With SevenNet-0 (machine-learned potential), we obtain for AlGa2P3O12 in C2 a G_H of 28.35 GPa, a Young's modulus E in the Hill approximation of 66.13 GPa, a highest zone-center phonon frequency of the computed cell of 1158 cm^-1, an energy of mixing ΔE_mix (reference states: GaPO4 and AlPO4, both in space group P3121) of 0.530 meV/atom, a ν_H of 0.166 and a longitudinal sound velocity v_l (polycrystalline) of 4.826 km/s.
With PET-OMat-S+D3(BJ) (machine-learned potential), we obtain for YBiSSe2 in R3m a G_H of 17.43 GPa, a Young's modulus E in the Hill approximation of 43.93 GPa, a single-crystal elastic constant C11 of 74.74 GPa, a single-crystal elastic constant C12 of 22.20 GPa, a single-crystal elastic constant C13 of 17.57 GPa and a single-crystal elastic constant C33 of 33.32 GPa.
Calculations on I3ClF12 in Cm with PET-MAD-S 1.6+D3(BJ) (machine-learned potential) yield a G_H of 7.63 GPa, a Young's modulus E in the Hill approximation of 20.36 GPa, a highest zone-center phonon frequency of the computed cell of 675.5 cm^-1, an energy of mixing ΔE_mix (reference states: IF3 and ClF3, both in space group Cmc21) of 7.593 meV/atom and a ν_H of 0.334.
With PBE+D3(BJ), we obtain for MgCd2Cl6 in P-31m a G_H of 10.38 GPa, a Young's modulus E in the Hill approximation of 26.71 GPa, a highest zone-center phonon frequency of the computed cell of 275.0 cm^-1, an energy of mixing ΔE_mix (reference states: MgCl2 and CdCl2, both in space group P-3m1) of 6.780 meV/atom and a ν_H of 0.287.
Calculations on Hg3Zn3Se3TeS2 in P31m with PET-OMAD-S (machine-learned potential) yield a G_H of 19.38 GPa, a Young's modulus E in the Hill approximation of 52.08 GPa, a highest zone-center phonon frequency of the computed cell of 270.8 cm^-1, an energy of mixing ΔE_mix (reference states: HgZnSeTe and HgZnSeS, both in space group P3m1) of -5.830 meV/atom, a ν_H of 0.343 and a longitudinal sound velocity v_l (polycrystalline) of 3.464 km/s.
Calculations on MnCoPt3Ni3 in P4mm with MACE-MPA-0 (machine-learned potential) yield a G_H of 89.92 GPa, a Young's modulus E in the Hill approximation of 235.6 GPa, a single-crystal elastic constant C11 of 291.6 GPa, a single-crystal elastic constant C12 of 169.5 GPa, a single-crystal elastic constant C13 of 166.2 GPa and a single-crystal elastic constant C33 of 276.6 GPa.
Calculations on Mg2BeCd2Te5 in R3m with PET-OMat-S (machine-learned potential) yield a G_H of 13.66 GPa, a Young's modulus E in the Hill approximation of 36.46 GPa, a single-crystal elastic constant C11 of 53.85 GPa, a single-crystal elastic constant C12 of 26.26 GPa, a single-crystal elastic constant C13 of 25.21 GPa and a single-crystal elastic constant C33 of 71.68 GPa.
With PET-OMat-S+D3(BJ) (machine-learned potential), we obtain for Al6Ga2Te2Se3S3 in P3m1 a G_H of 19.04 GPa, a Young's modulus E in the Hill approximation of 47.31 GPa, a single-crystal elastic constant C11 of 91.24 GPa, a single-crystal elastic constant C12 of 21.11 GPa, a single-crystal elastic constant C13 of 10.36 GPa and a single-crystal elastic constant C33 of 37.67 GPa.
With SevenNet-l3i5 (machine-learned potential), we obtain for Sc3In2N5 in I4/mmm a G_H of 108.0 GPa, a Young's modulus E in the Hill approximation of 272.6 GPa, a single-crystal elastic constant C11 of 340.4 GPa, a single-crystal elastic constant C12 of 103.3 GPa, a single-crystal elastic constant C13 of 125.1 GPa and a single-crystal elastic constant C33 of 327.1 GPa.
With PET-OMat-S (machine-learned potential), we obtain for Cs3K9Zn2Se8 in Cm a G_H of 8.29 GPa, a Young's modulus E in the Hill approximation of 21.41 GPa, a highest zone-center phonon frequency of the computed cell of 165.3 cm^-1, an energy of mixing ΔE_mix (reference states: K6ZnSe4 and Cs6ZnSe4, both in space group P63mc) of 14.99 meV/atom, a ν_H of 0.290 and a longitudinal sound velocity v_l (polycrystalline) of 2.961 km/s.
With MACE-MPA-0+D3(BJ) (machine-learned potential), we obtain for HfZrTi2O8 in Pm a G_H of 23.78 GPa, a Young's modulus E in the Hill approximation of 60.80 GPa and an energy of mixing ΔE_mix (reference states: ZrTiO4 and HfTiO4, both in space group Pmc21) of -0.772 meV/atom.
With MACE-MPA-0 (machine-learned potential), we obtain for IrNiGeSi in Pmm2 a G_H of 37.72 GPa, a Young's modulus E in the Hill approximation of 104.3 GPa, a ν_H of 0.382, a longitudinal sound velocity v_l (polycrystalline) of 4.281 km/s, a S-wave velocity of the polycrystalline material of 1.870 km/s and a Debye temperature (elastic) of 263.8 K.